GaHf2B6 [P6/mmm] by GGA-PBEsol => bulk resistivity at room temperature 13.6 μΩ-cm